{"formula": "Nb substituting for Ta in amorphous Ru₅₀Ta₅₀", "case": "sample mean, one value per site", "xc": "PBEsol on r²SCAN geometries", "remark": "not checked against measurements; a learned potential made the glass; only 2 sites gave a value; sites were chosen for an easy hop of the host's atom", "defect-pair binding energy with a neighbouring V_Ta (positive: attractive, negative: repulsive) [eV]": 0.01, "vacancy-mediated migration barrier into an adjacent Ta vacancy [eV]": 0.71}
{"formula": "Si(110)/SiO₂/HfO₂ stack", "case": "O atom (bonded to 1 H at 0.97 Å and 2 Hf at 2.08 to 2.10 Å; bonded to the added H; 1.6 Å into the amorphous HfO2 from the SiO2/HfO2 interface nearest the channel's lower face) at interstitial H (charge +1; 1.0 Å into the amorphous HfO2 from the SiO2/HfO2 interface nearest the channel's lower face) in a stack", "xc": "r²SCAN ΔSCF on HSE06 geometries", "remark": "atoms' shifts narrowly missed their lab check; one small model of the interface; includes this model's interface dipole", "ΔE_B(O 1s) relative to the average inside the defect-free amorphous SiO₂ on the upper channel surface [eV]": 0.49}
{"formula": "CH2CHCHCH2 adsorbed on Mo(110)", "xc": "RPBE//rev-vdW-DF2", "remark": "the same calculation in rev-vdW-DF2 missed its lab check", "energy of adsorption (negative = exothermic) [eV]": -1.49, "formation energy w.r.t. CH₄(g) + H₂(g) [eV]": 3.58}
{"formula": "cubic In₂O₃", "case": "Fe incorporated on the In sublattice, S6-symmetric In site, charge +2, 3 unpaired electrons", "xc": "r2SCAN", "smallest eigenvalue of the on-site force-constant matrix of Fe [eV/Å²]": 17.4, "Fe self-force constant in the principal direction of intermediate stiffness [eV/Å²]": 22.4, "on-site spring constant k_max of iron in the direction of greatest stiffness [eV/Å²]": 22.4}
{"formula": "tetragonal (P42/nmc) phase of ZrO₂ doped with Sr on 3.12% of cation sites, with 1.56% of the O sites vacant for charge compensation", "case": "0 GPa, Zr₃₁SrO₆₃ quasirandom supercell, single configuration", "xc": "r2SCAN", "remark": "the same calculation in r2SCAN+rVV10 missed its lab check; functionals disagree widely", "mean static relative permittivity at constant strain": 66.1, "smallest principal value of ε_r^S (static)": 24.2, "intermediate principal low-frequency dielectric constant at constant strain, ionic plus electronic": 86.3, "largest eigenvalue of the static dielectric tensor at fixed strain": 87.8}
{"formula": "Mo substituting for Ti in amorphous TiN", "case": "sample mean, one value per site", "xc": "r2SCAN", "remark": "not checked against measurements; a learned potential made the glass; the electronic state varies in some hops; sites were chosen for an easy hop of the host's atom", "vacancy-mediated migration barrier into an adjacent Ti vacancy [eV]": 1.86, "vacancy-assisted diffusion activation energy measured from the Ti self-diffusion value (difference of migration barriers, less the binding to the vacancy) [eV]": 0.44}
{"formula": "O vacancy near the amorphous Al₂O₃/amorphous In₃GaZn₂O₈ interface", "case": "interface 1, depth 1.1 Å into a-In₃GaZn₂O₈, CN(Ga) = 1, CN(In) = 1, CN(Zn) = 1, Fermi energy at the a-In₃GaZn₂O₈ VBM, molecular O₂ as reference", "xc": "HISS", "remark": "one site in one model; a lower structure may be missing; not checked against measurements", "E_f (q = +2) [eV]": -3.27}
{"formula": "wurtzite GaN with Zn on 16.7% of the cation sites and Ti on 16.7% of the cation sites", "case": "(0001) film at 0% biaxial strain, one quasi-random Ga32Zn8Ti8N48 cell", "xc": "PBEsol", "remark": "not checked against measurements", "square of the thickness-mode electromechanical coupling factor k_t [%]": 2.4}
{"formula": "the gas-phase dissociation GaH3(NHMe2)⁺ (in loosely held pieces) → GaH3 + HNMe2⁺", "xc": "ωB97M-V//ωB97X-D3(BJ)", "remark": "not checked against measurements", "reaction energy for dissociation at 0 K [eV]": 1.10}
{"formula": "SrTiO₃ with the perovskite structure", "case": "(001) film clamped to the lattice of SrIrO3, space group Ima2, pseudocubic axes a ≤ b, single domain at 0 K and fixed strain", "xc": "PBEsol", "remark": "the same calculation in r2SCAN+rVV10 missed its lab check; a very soft mode makes the permittivity uncertain normal to the film; the cell is polar, so this may be a frozen ferroelectric's response; omits the quantum motion that keeps real SrTiO3 non-polar", "lowest principal value of the static dielectric constant κ": 72.3, "intermediate principal value of the static permittivity tensor": 213, "highest principal value of the static permittivity tensor": 288}
{"formula": "reactant complex of the gas-phase reaction Ru(cyclo[CHCHCHCHN])(EtCp) + Si(NH2)4 → Ru(NHSi(NH2)3)(EtCp) + cyclo[CHCHCHCHNH]", "case": "singlet; second reactant: a molecular model of an amino group; surface modeled: silicon nitride", "xc": "PBE0-D3(BJ)//ωB97X-D3(BJ)", "remark": "not checked against measurements", "ΔH(298 K) relative to separated reactants [kJ mol⁻¹]": -28.2}
{"formula": "cubic Si", "sg": "Fd-3m", "case": "N interstitial at the 30° Shockley partial dislocation, Burgers vector 1/6⟨112⟩, line along ⟨110⟩, glide plane (111), core structure: glide set, with its core atoms paired along the line, one defect per 15.4 Å of line", "xc": "r2SCAN", "d_NN(N), bulk, q = 0 [angstrom]": 1.72, "net charge on the nitrogen atom from Löwdin population analysis, for the bulk defect with total charge 0 [e]": -0.94, "Hirshfeld μ(N), bulk site, charge state 0 [μ_B]": 0.04, "defect-induced volume change upon relaxation in the bulk, charge 0 [Å³]": 4.6}
{"formula": "gas-phase reaction As(OtBu)3 → As(OtBu)2 + OtBu", "xc": "a collision-limit estimate on ωB97M-V//PBE0-D3(BJ)", "remark": "not checked against measurements", "upper bound on log10(k∞/s⁻¹) at 200 °C": -14.9, "upper bound on log10(k∞/s⁻¹) at 300 °C": -8.7, "upper bound on log10(k∞/s⁻¹) at 400 °C": -4.3}
{"formula": "gas-phase electron-impact dissociative ionization WCl₄(OH) + e⁻ → Cl⁺ + WCl₃(OH) + 2e⁻", "xc": "r²SCAN-D4//ωB97X-D3(BJ)", "remark": "not checked against measurements", "thermodynamic threshold energy at 0 K [eV]": 16.42}
{"formula": "cubic Rh", "sg": "Fm-3m", "case": "freestanding (111) thin film (t = 2.2 nm), 10-atomic-layer film with current flowing along [1-21] at 300 K", "xc": "PBEsol on rescaled r²SCAN geometries", "remark": "not checked against measurements; functionals differ widely on its moments", "ballistic electrical conductance per unit transverse length [G₀/nm]": 52.4, "specific ballistic conductance G_b/A [×10¹⁵ S/m²]": 1.86, "ballistic conductance per area normalized to the bulk value": 0.801, "relative conductivity σ/σ_bulk (constant-τ approximation, same τ for both)": 0.660}
{"formula": "gaseous VCp2⁺", "case": "cation of: bis(cyclopentadienyl)vanadium", "xc": "ωB97M-V//ωB97X-D3(BJ)", "lowest-energy spin multiplicity": 3}
{"formula": "the reaction CHCHO* → C2H2* + O* on Ru(0001)", "xc": "r²SCAN+rVV10//rev-vdW-DF2", "remark": "the same calculation in rev-vdW-DF2 missed its lab check", "E_a from the adsorbed reactant [eV]": 0.98}
{"formula": "gaseous Ta(NtBu)(NEt2)2⁻", "case": "singlet, anion of: (tert-butylimido)bis(diethylamido)tantalum", "xc": "ωB97X-D3(BJ)", "minimum Ta–N distance between central atom and ligand [angstrom]": 1.794, "longest Ta–N distance from the central atom to a ligand [angstrom]": 2.033, "smallest angle between two Ta–N bonds at the same Ta atom [deg]": 114, "∠(N–Ta–N)_max [deg]": 127}
{"formula": "YF3(010)", "case": "ligand transfer F* + Hacac → acac* + HF, which hands acac to a top Y atom (originally bonded to 8 F), 1.66 nm² cell", "xc": "r²SCAN+rVV10", "remark": "not checked against measurements", "energy of adsorption before the reaction step (negative if bound) [eV]": -1.37, "reaction energy from the separated reactants to the separated products [eV]": -0.03, "ΔE_rxn (separated reactants → adsorbed products, before desorption) [eV]": -0.96, "energy change on desorption of the gaseous product [eV]": 0.93}
{"formula": "polar orthorhombic (Pca21) ZrO2 with Ge on 6.25% of the cation sites, with the dopants filling adjacent cation planes in turn, normal to the polar phase's b axis", "case": "stress-free, Zr30Ge2O64 cell, lowest unconstrained path found for polarization reversal in 32 formula units", "xc": "PBEsol", "remark": "not checked against measurements; the path passes a structure below both polar states", "transition-state energy for polarization switching, relative to the initial polar state [meV per formula unit]": 1.1}
{"formula": "tetragonal Al₃Nb", "sg": "I4/mmm", "case": "off-center H_Al, D0_22-ordered, aluminum site at Wyckoff 2b", "xc": "LAK + defect scattering theory", "remark": "not checked against measurements; only the initial slope, as a whole at.% may add far less; may not be converged with the cell's size", "isotropic average of the dilute-limit defect resistivity per at.% [μΩ cm per at.%]": 107}
{"formula": "SrTiO₃ (perovskite, 8 f.u. cell, 4 Ca in place of Sr)", "case": "one quasi-random cell, (001) film at +3% biaxial strain, space group Pm", "xc": "r²SCAN+rVV10", "remark": "not checked against measurements; for one orientation of the dopants", "O weight at the valence band maximum (VBM)": 0.98, "Ti-projected weight of the conduction band edge": 0.90, "O-projected weight of the conduction band edge": 0.08}
{"formula": "step Ta(C₂H₅)F₄* + H* → TaF₄* + C₂H₆* on Al₃Ta(110) with Al termination", "xc": "RPBE//rev-vdW-DF2", "remark": "a lower minimum lies just before the saddle", "activation energy relative to the separately adsorbed reactants [eV]": 0.16}
{"formula": "gas-phase dissociation TeH(iPr)⁺ → Te(iPr)⁺ + H", "xc": "ωB97M-V//ωB97X-D3(BJ)", "remark": "not checked against measurements", "reaction energy for dissociation at 0 K [eV]": 2.71}